Computed values

We ran SevenNet-0 (machine-learned potential) on GdGaO3 in C2/m (remark: doubtful: the cell and its end members may not have kept one structure) and found that its mixing energy relative to Ga2O3 and Gd2O3 in the C2/m structure is 110.8 meV per atom.